Simulation summary

Crystal & Symmetry & System & Functional & Remark & Result \\
\hline
La2Pt8P & Cm & neutral Pt vacancy (site 5 of 5), 33-atom cell, from the pure elements & SCAN+rVV10 & doubtful: it includes the strain energy of another functional's geometry & formation energy 2.39 eV \\
MgZn2SSe2 & I-4m2 & (100) surface, 9.9 Å film & DFT-LDA & doubtful: it includes the strain energy of another functional's geometry & surface energy per unit area 0.54 J/m² \\
Mo2Si3C5 & Imm2 & - & HSE12s & - & calculated band gap 0.00 eV \\
Y3Sc3P2As3Sb & Cm & - & r²SCAN-L & doubtful: it includes the strain energy of another functional's geometry & excess enthalpy over a mechanical mixture of C2/m Sc6P2As3Sb and C2/m Y6P2As3Sb 27.20 meV/atom \\
Ga2AlP3 & C222 & - & HSE & - & formation energy from the elements -0.58 eV atom⁻¹ \\
LiTiTe2 & P-3m1 & - & r²SCAN & - & cell parameter a 4.001 Å; cell length c 6.900 Å; ρ 5.382 g/cm3; average nearest-neighbor distance 2.858 Å; min. internuclear distance 2.833 Å \\
CdAl2SnO6 & R3 & point defect Al_Sn⁰, 40-site supercell, all Δμ = 0 relative to the elemental phases & HSE & doubtful: it includes the strain energy of another functional's geometry & formation energy -0.69 eV \\
Li3NbO4 & I-43m & - & HSE & doubtful: it includes the strain energy of another functional's geometry & formation energy from the elements -2.55 eV atom⁻¹ \\
ordered Mg0.5Cd0.5In2O4 & C2/m & point defect O_i⁰, cell size N_atoms = 28 & MS2 & - & calculated largest spacing between adjacent energy levels near the Fermi level 0.840 eV; calculated energy separation between the highest filled and lowest empty states 0.840 eV \\
ScMnAsO & P4/nmm & point defect V_Mn⁰, cell size N_atoms = 32 & r²SCAN & - & average nearest-neighbor outward relaxation at the defect site -0.108 Å; largest host-atom relaxation distance 0.295 Å \\
CsKSiH6 & F-43m & - & GGA-PBEsol & - & effective mass of electrons 0.44 m_e \\
ordered BaZn2Si0.5Ge1.5O7 & Pm & - & MACE-MPA-0 (machine-learned potential) & - & formation energy from the elements -2.18 eV atom⁻¹ \\
MgCo2BiO6 & R3 & point defect Co_Mg⁰, cell size N_atoms = 40 & r²SCAN & doubtful & mean density of states in a window of roughly ±0.4 eV centred on E_F 0.263 states/eV per atom; spin polarisation of the electronic states near the Fermi level -3.99 %; cell spin magnetic moment 6.748 μB \\
ScCu4P2 & R-3m & (11-20) surface, 7.8 Å film & r²SCAN+rVV10 & - & surface energy per unit area 1.44 J/m² \\
PdPtAuZn & I4/mmm & - & HSE03+SOC & - & mean density of states in a window of roughly ±0.4 eV centred on E_F 0.272 states/eV per atom \\
Ti2Ta2Pt4Al3Cu5 & Fmm2 & - & r²SCAN & - & cell volume per atom 14.4 Å³/atom \\
ordered Sr0.75Ca0.25Ag2 & C2 & - & PET-OMAD-S (machine-learned potential) & - & bulk modulus 49 GPa \\
ordered Cd0.8Zn0.2S & I-4 & - & GGA-PBEsol & doubtful & mean high-frequency relative permittivity 6.384; isotropically averaged refractive index n(λ → ∞) 2.527 \\
FeCo5Al4 & - & (110) slab, ~8 Å thick, outermost Al replaced by Zn & vdW-DF2 & - & workfunction 5.02 eV \\
Sc4Nb6Ge5As & P1 & dopant pair: middle & PET-OMAD-S (machine-learned potential) & - & defect–defect interaction energy (negative if attractive) 0.013 eV \\
Mn3Cr5Co4Ge4 & P-43m & - & GGA-PBEsol & doubtful & formation energy from the elements -0.14 eV atom⁻¹ \\
CaRu6P4 & P-6m2 & point defect V_Ru⁰ (4-fold site), 33-site supercell, all Δμ = 0 relative to the elemental phases & DFT-LDA & doubtful: it includes the strain energy of another functional's geometry & formation energy 1.15 eV \\
NbRh5In4(110) slab & P4/mmm & 8.6 Å thick & r²SCAN & - & calculated band gap 0.00 eV \\
TiSnS3Se(110) slab & Imm2 & 5.0 Å thick & GGA-PBEsol & - & workfunction 5.08 eV \\